Computed values

Task: estimate the r²SCAN result for AuScW2N4 (gold scandium tungsten nitride) (No. 194).
Answer: formation energy from the elements -0.80 eV per atom

Q: What does RPBE give for the (001) face of Y-Pd-Cu-Au compound YPd4Cu6Au2 (No. 71)?
A: The non-dissociative CO2 adsorption energy with the RPBE functional is -0.54 eV.

Q: What does r²SCAN give for KTa7Nb2C9 (P4/mmm)?
A: The mean atomic volume is 12.5 A^3/atom.

Q: What does r²SCAN give for Gd24Ga8O47 (gadolinium gallium oxide) (No. 6)?
A: The shear modulus is 61 GPa and the Young modulus is 159 GPa.

Task: estimate the r2SCAN+rVV10 result for Mg14GeTe16 (No. 121).
Answer: crystallographic density Dx 3.91 g cm⁻³, E_compound − E_competing phases 61 meV atom⁻¹ and cohesive energy of the solid 3.11 eV per atom

Q: What does r²SCAN give for the (100) face of Ba4WO7 (barium tungsten oxide) (No. 15)?
A: The r²SCAN adsorption energy E_ads of molecularly adsorbed H2 is -0.13 eV.

Task: estimate the r²SCAN result for the (111) surface of AgAuSe (C2/m) (remark: perhaps lowered by a distortion).
Answer: γ_surf 0.36 J/m^2

Q: What does r²SCAN give for Ba4SrH4(CN2)3 (Pba2)?
A: The shear modulus is 24 GPa and the Young modulus is 61 GPa.

Task: estimate the r²SCAN result for ThHfN2 (thorium hafnium nitride) (No. 166).
Answer: Wulff-shape surface energy Σγ_hkl A_hkl/ΣA_hkl 1.49 J/m^2, area fraction of the dominant facet family in the Wulff shape 86 %, flatness of the minimum-surface-energy crystal shape 1, equilibrium crystal shape (ECS) elongation 1.03 and E_f of a 5 nm nanoparticle -1.614 eV per atom

Q: What does r²SCAN give for Ru2Al2Si (ruthenium aluminum silicide) (No. 139)?
A: The net spin moment is 0.00 μB/atom.

Task: estimate the HSE06 result for LuCuO2 (lutetium copper oxide) (No. 166).
Answer: calculated lowest direct bandgap 4.08 eV and calculated Eg (with SOC) 3.87 eV

Q: What does QSGW with the vertex give for Mg4As2O (No. 139)?
A: The bandgap Eg (QSGW + vertex) is 2.46 eV and the Eg^dir (QSGW + vertex) is 2.83 eV.

Task: estimate the r2SCAN+rVV10 result for K2C2O4(201) (No. 55).
Answer: γ_surf 0.36 J/m^2

Q: What does r2SCAN+rVV10 give for SrNiCu (Imma)?
A: The net spin moment is 0.00 μB/atom.

Q: What does r²SCAN give for Li3Ti3Ta5Co8Si8(10-11) (No. 160) (without spin polarization) (remark: may be polar)?
A: The γ_surf is 2.24 J/m^2.

Task: estimate the r²SCAN result for FeCo2BeSi2 (iron cobalt beryllium silicide) (No. 65) (remark: the magnetic order is undecided).
Answer: net spin moment 0.06 μB/atom